First-principles data

When CaPtGe2 in Immm is calculated with DFT-r2SCAN, the projected density of states (PDOS) of platinum d orbitals at E_F is 0.195 per eV per Pt atom.